Simulation summary

| formula | symmetry | case | method | remark | highest Γ-point phonon frequency [1/cm] |
|---|---|---|---|---|---|
| Li₃Ge | Fm3̄m | - | r2SCAN | without LO-TO splitting | 394 |
| YScGaN₃ | Imm2 | - | PET-OMat-S (machine-learned potential) | without LO-TO splitting | 568 |
| In₄GaAlSb₆ | Pm | - | PET-OMat-S (machine-learned potential) | without LO-TO splitting | 282 |
| SnC | F4̄3m | using the WC cell parameters | PBEsol | without LO-TO splitting | 751 |